We ran r²SCAN molecular dynamics on the P recoil in GaP [F-43m, no. 216] (PKA coordinated by 4 Ga, 144-atom supercell, 0 K, recoil direction [0.32 -0.48 1], 26° from the direction to a bonded neighbor, impact parameter 1.0 Å with the Ga atom 2.1 Å ahead) and found that its highest kinetic energy reached by any atom except the primary knock-on atom after a recoil of 29.7 eV is 8.6 eV, its highest kinetic energy reached by any atom except the primary knock-on atom after a recoil of 35.7 eV is 9.8 eV and its highest kinetic energy reached by any atom except the primary knock-on atom after a recoil of 42.8 eV is 11.1 eV.
When the In recoil in ordered In0.5Ga0.5As (CuAu-ordered zinc blende, PKA bonded to 4 As, 144-atom supercell, 0 K, recoil ≈3° off [001], 50° from the nearest bond direction, impact parameter 2.0 Å to the As atom 1.7 Å ahead) is calculated with r²SCAN molecular dynamics, the highest kinetic energy reached by any atom except the primary knock-on atom after a recoil of 18.8 eV is 3.2 eV and the highest kinetic energy reached by any atom except the primary knock-on atom after a recoil of 20.6 eV is 4.4 eV.